We ran rSCAN on Sn₄InCuAu₂ in Pmn2₁ (at a pressure of 1 GPa) and found that its density of electronic states g(E) within roughly 0.4 eV on either side of the Fermi level is 0.369 states/eV per atom.